First-principles data

| crystal | symmetry | system | experiment | functional | result |
|---|---|---|---|---|---|
| (111) L12 Mn3Ge surface | Pm-3m | - | - | the study of adsorption in BEEF-vdW (on RPBE's structures) | spread of the adsorption energy of H over BEEF-vdW's ensemble 0.15 eV; spread of the adsorption energy of N over BEEF-vdW's ensemble 0.34 eV; spread of the adsorption energy of H less that of N over BEEF-vdW's ensemble 0.23 eV |
| SrLa7Zr6N14 | R-3 | compare: mixture | - | LDA | volume in LDA 14.41 Å³ per atom; formation energy in LDA -1.773 eV per atom |
| ZrSiO4 | Ia-3d | - | ZrSiO4 (phase not stated): formation enthalpy -2033.4 kJ/mol, or -3.5125 eV/atom (298 K) | GGA-PBEsol | formation energy -2.97 eV/atom |
| Sr2CO4 | Pnma | - | - | r²SCAN | hole self-trapping energy 0.81 eV; depth of the self-trapped hole's level 2.24 eV |